{"compound": "platinum sulfide (PtS₂)", "space_group": "#166", "system": "vacant Pt site", "method": "r2SCAN+rVV10 with HSE06 band edges", "E(2-/1-) - E_VBM [eV]": 1.56, "E_CBM - E(2-/1-) [eV]": 0.20}
{"compound": "CuAl0.357B0.643Se2", "space_group": "I-42d", "system": "random alloy", "method": "DFT (r2SCAN)", "mixing enthalpy [meV atom⁻¹]": 26.7, "regular-solution coefficient of the mixing energy [eV per shared site]": 0.465, "D_calc [g/cc]": 5.34, "relative volume deviation from Vegard's law [%]": 0.1}
{"compound": "L10 MnIr", "space_group": "P4/mmm", "system": "dilute Sr solute", "method": "DFT (r2SCAN)", "remark": "it replaces Mn", "solution energy E_sol at solute saturation [eV]": 4.03, "volume change ΔV [Å³ per solute atom]": 16.5}
{"compound": "gallium aluminum oxide (GaAl₃O₆)", "space_group": "#148", "system": "O self-interstitial", "method": "r2SCAN with HSE06 band edges", "remark": "further charges may be stable", "E(1+/2+) - E_VBM [eV]": 0.42, "E_CBM - E(1+/2+) [eV]": 6.46, "E(0/1+) - E_VBM [eV]": 1.69, "E_CBM - E(0/1+) [eV]": 5.19, "E(2-/0) - E_VBM [eV]": 3.89, "E_CBM - E(2-/0) [eV]": 2.99}
{"compound": "GdAl3", "space_group": "R-3m", "system": "(10-11) surface, ending in half a plane of GdAl over Gd", "method": "DFT (r2SCAN)", "vacuum work function [eV]": 3.3}
{"compound": "cubic perovskite RbHgF₃", "space_group": "#221", "system": "F vacancy hopping, ion charge: -1, path: the easiest", "method": "HSE06 on a learned potential's paths", "barrier height for migration [eV]": 0.17}
{"compound": "Hg2BeTe3", "space_group": "Cmc21", "system": "Be vacancy, in the growth that favours it most", "method": "r2SCAN+rVV10 with HSE06 band edges", "remark": "further charges may be stable", "formation energy (charge +2, Fermi level at VBM) [eV]": 1.24, "formation energy (charge 0, Fermi level at VBM) [eV]": 0.96, "formation energy (charge -1, Fermi level at VBM) [eV]": 1.26, "formation energy (charge -2, Fermi level at VBM) [eV]": 1.44}
{"compound": "InP", "system": "Cl migration by the interstitial mechanism, zinc-blende, charge -1", "method": "RPA+ on HSE06's orbitals", "remark": "not checked against measurements", "Em (3D) [eV]": 0.91}